compound & case & method & remark & result \\
\hline
H_i in a-InGaZnO$_{4}$ (quench rate 3 K/ps) & average over 4 sites with 1 In and 2 Zn in the first cation shell of the hydroxyl O & HSE & a learned potential made the glass; not checked against measurements & lowest single-hop oxygen-to-oxygen proton migration barrier, charge +1 0.71 eV \\
Cl at an interstitial site in amorphous Ga-Zn oxide (Ga:Zn = 1:1 at. ratio) & site mean & HSE06 (relaxed in HSE06) & a learned potential made the glass; not checked against measurements; a lower hop is often missed; one hop doesn't show how mobile it is & minimum single-hop activation energy for Cl migration, q = -1 1.34 eV \\